Computed values

Calculations on Mn<sub>2</sub>NiAl (No. 119) with DFT-r2SCAN yield a magnetic moment at the Ni site of 0.33 Bohr magnetons. Calculations on La<sub>3</sub>NiSi<sub>3</sub> (No. 44) with DFT-r2SCAN yield a magnetic moment at the Ni site of -0.04 Bohr magnetons. Calculations on C<sub>19</sub>H<sub>14</sub>ClCuN<sub>3</sub>O (No. 2) with r²SCAN+rVV10 yield a magnetic moment at the Cu site of 0.61 Bohr magnetons, a magnetic moment at the O site of 0.05 Bohr magnetons and a magnetic moment at the Cl site of 0.06 Bohr magnetons. Calculations on LuFe6Ga6 (Immm) with DFT-r2SCAN yield a magnetic moment at the Lu site of -0.15 Bohr magnetons. Calculations on Cs4ScPu3S8 (R-3m) with r²SCAN+rVV10 yield a magnetic moment at the Sc site of 0.03 Bohr magnetons and a magnetic moment at the Pu site of 4.73 Bohr magnetons. With DFT-r2SCAN, we obtain for NiPt<sub>8</sub>Ga<sub>2</sub> (No. 12) a magnetic moment at the Ni site of 0.92 Bohr magnetons. Calculations on Rb5Np2F12 (C2/m) with DFT-r2SCAN yield a magnetic moment at the Np site of 3.03 Bohr magnetons. Calculations on Y2UAs3 (I4/mmm) with DFT-r2SCAN yield a magnetic moment at the U site of 2.32 Bohr magnetons. With DFT-r2SCAN, we obtain for Tl3Mn2ScSe6 (C2/m) a magnetic moment at the Mn site of 4.07 Bohr magnetons and a magnetic moment at the Sc site of 0.04 Bohr magnetons. Calculations on FeNiPt<sub>2</sub> (No. 47) with DFT-r2SCAN yield a magnetic moment at the Fe site of 3.38 Bohr magnetons, a magnetic moment at the Ni site of 0.94 Bohr magnetons and a magnetic moment at the Pt site of 0.40 Bohr magnetons. With r²SCAN+U, we obtain for Cu<sub>2</sub>CrF<sub>6</sub> (No. 58) a magnetic moment at the Cu site of -0.43 Bohr magnetons and a magnetic moment at the Cr site of 2.42 Bohr magnetons. With r²SCAN+U+rVV10, we obtain for Ni(NH<sub>2</sub>SO<sub>3</sub>)<sub>2</sub>·4H<sub>2</sub>O (No. 2) a magnetic moment at the Ni site of 1.72 Bohr magnetons. Calculations on Ba4As2P (I-42d) with r²SCAN+rVV10 yield a magnetic moment at the As site of 0.14 Bohr magnetons and a magnetic moment at the P site of 0.12 Bohr magnetons. With DFT-r2SCAN, we obtain for ZnGaF6 (R-3) a magnetic moment at the Zn site of 0.28 Bohr magnetons. With r²SCAN+U, we obtain for CaMg<sub>30</sub>NiO<sub>32</sub> (No. 123) a magnetic moment at the Ni site of 1.69 Bohr magnetons. Calculations on Cs<sub>3</sub>ThU<sub>2</sub>Te<sub>6</sub> (No. 12) with r²SCAN+rVV10 yield a magnetic moment at the Th site of 0.17 Bohr magnetons and a magnetic moment at the U site of 2.82 Bohr magnetons. With r²SCAN+rVV10, we obtain for Na<sub>3</sub>Sr<sub>2</sub>EuBiSb<sub>2</sub> (No. 38) a magnetic moment at the Eu site of 6.96 Bohr magnetons. With DFT-r2SCAN, we obtain for Ce<sub>2</sub>NiS<sub>4</sub> (No. 11) a magnetic moment at the Ni site of -0.45 Bohr magnetons. With DFT-r2SCAN, we obtain for Fe2NiPt3 (Cmmm) a magnetic moment at the Fe site of 3.41 Bohr magnetons and a magnetic moment at the Ni site of 0.94 Bohr magnetons. With r²SCAN+rVV10, we obtain for AuNpI<sub>6</sub> (No. 12) a magnetic moment at the Au site of -0.26 Bohr magnetons and a magnetic moment at the Np site of 3.14 Bohr magnetons. With DFT-r2SCAN, we obtain for KEu(NH<sub>2</sub>)<sub>4</sub> (No. 15) a magnetic moment at the Eu site of 6.10 Bohr magnetons. With r²SCAN+rVV10, we obtain for Rb<sub>3</sub>La<sub>2</sub>PuTe<sub>6</sub> (No. 12) a magnetic moment at the Pu site of 4.98 Bohr magnetons. Calculations on Fr3CoF7 (Pbam) with r²SCAN+U yield a magnetic moment at the Co site of 0.92 Bohr magnetons. Calculations on NaCd<sub>2</sub>CrF<sub>8</sub> (No. 65) with r²SCAN+U yield a magnetic moment at the Cr site of 2.42 Bohr magnetons. With r²SCAN+rVV10, we obtain for PbPaBr<sub>6</sub> (No. 148) a magnetic moment at the Pa site of 0.97 Bohr magnetons. With r²SCAN+U, we obtain for NaUICl<sub>4</sub> (No. 12) a magnetic moment at the U site of 1.87 Bohr magnetons. Calculations on CuNi<sub>2</sub>IrO<sub>6</sub> (No. 146) with r²SCAN+U yield a magnetic moment at the Cu site of 0.82 Bohr magnetons and a magnetic moment at the Ir site of 0.86 Bohr magnetons. With DFT-r2SCAN, we obtain for Fe<sub>2</sub>CoPtN (No. 123) a magnetic moment at the Fe site of 2.77 Bohr magnetons, a magnetic moment at the Co site of 1.50 Bohr magnetons, a magnetic moment at the Pt site of 0.43 Bohr magnetons and a magnetic moment at the N site of 0.05 Bohr magnetons. Calculations on SrMo(BO<sub>3</sub>)<sub>2</sub> (No. 148) with r²SCAN+U yield a magnetic moment at the Mo site of 1.18 Bohr magnetons. With DFT-r2SCAN, we obtain for Sr<sub>3</sub>Ce<sub>2</sub>PaN<sub>6</sub> (No. 12) a magnetic moment at the Ce site of 0.47 Bohr magnetons. With DFT-r2SCAN, we obtain for PuAm2O6 (P-3m1) a magnetic moment at the Pu site of 3.43 Bohr magnetons and a magnetic moment at the Am site of 4.96 Bohr magnetons. With DFT-r2SCAN, we obtain for Cs<sub>2</sub>Cu(SO<sub>4</sub>)<sub>2</sub>·6H<sub>2</sub>O (No. 14) a magnetic moment at the Cu site of 0.75 Bohr magnetons.